Computed values

[DFT-r2SCAN] Mn2Co3Si (Cmmm, no. 65), (132) slab: workfunction = 4.5 eV
[DFT-r2SCAN] La3CoCu (P-1), (121) surface, no spin: workfunction = 2.9 eV
[DFT-r2SCAN] Ba2CoH6 (Fm-3m, no. 225), (331) slab: workfunction = 2.0 eV
[DFT-r2SCAN] Sr3Rh4Pb13 (Pm-3n, no. 223), (211) slab: workfunction = 3.8 eV
[r2SCAN+rVV10] NdPt2In7 (I4/mmm, no. 139), (100) slab: workfunction = 4.3 eV
[DFT-r2SCAN] high-temperature Ru2Ge3, (112) slab: workfunction = 4.5 eV
[DFT-r2SCAN] HfCoSi3 (Cmmm, no. 65), (151) slab, no spin: workfunction = 4.5 eV
[DFT-r2SCAN] Fe2Co3Al (Cmmm, no. 65), (110) slab: workfunction = 4.4 eV
[r2SCAN+rVV10] 1T-VS2, (0001) slab: workfunction = 5.8 eV
[DFT-r2SCAN] Ti4Sn (Imma, no. 74), (100) slab: workfunction = 4.1 eV
[DFT-r2SCAN] MgPd4H4 (I4/m), (310) surface: workfunction = 4.5 eV
[DFT-r2SCAN] KFe2GeN (Cmcm, no. 63), (110) slab: workfunction = 2.8 eV
[DFT-r2SCAN] cubic perovskite LaTiO3, (110) slab: workfunction = 2.8 eV
[DFT-r2SCAN] NaPtPb2 (Cmcm), (041) surface: workfunction = 3.4 eV
[DFT-PBEsol] Zr2NiAl3 (R-3m, no. 166), (20-25) slab, no spin: workfunction = 4.0 eV
[DFT-r2SCAN] Ti2Si (I4/mcm, no. 140), (101) slab: workfunction = 3.6 eV
[DFT-r2SCAN] CuGe2P3 (Cc, no. 9), (010) slab: workfunction = 4.9 eV
[DFT-r2SCAN] RbCu2S3 (Cmcm, no. 63), (010) slab: workfunction = 2.6 eV
[r2SCAN+rVV10] La2SnSe (R-3m), (10-17) surface: workfunction = 3.6 eV
[DFT-PBEsol] ThNi5P2 (Immm, no. 71), (103) slab, no spin: workfunction = 4.3 eV
[DFT-r2SCAN] C14 Laves phase ScTc2 (P63/mmc), (10-10) surface: workfunction = 3.7 eV
[DFT-r2SCAN] Ta2NbRe (Fm-3m), (210) surface: workfunction = 4.1 eV
[DFT-r2SCAN] ThCr2Si2-type LaCo2Si2, (001) slab: workfunction = 1.8 eV
[DFT-r2SCAN] Mn3Al2B2 (Cmmm, no. 65), (131) slab: workfunction = 4.4 eV
[DFT-r2SCAN] LaRhHg (Cmcm, no. 63), (111) slab: workfunction = 3.4 eV
[DFT-r2SCAN] WMo3 (Fm-3m, no. 225), (331) slab: workfunction = 4.2 eV
[DFT-PBEsol] La3Ni2Ge2 (Immm, no. 71), (001) slab, no spin: workfunction = 2.6 eV
[DFT-r2SCAN] Fe2Si (P-3m1, no. 164), (11-20) slab: workfunction = 4.7 eV
[DFT-r2SCAN] Ta2Si (I4/mcm, no. 140), (211) slab: workfunction = 4.4 eV
[DFT-r2SCAN] CaCoSi2 (P21/m, no. 11), (001) slab, no spin: workfunction = 3.3 eV
[DFT-r2SCAN] TaV5C3 (C2/m), (111) surface: workfunction = 4.3 eV
[DFT-r2SCAN] Sc2CuSi3 (Fmmm, no. 69), (110) slab: workfunction = 4.2 eV